Calculated properties

r²SCAN+rVV10 gives NiVGe (Pnma, no. 62) a cell volume per atom of 12.7 A^3/atom.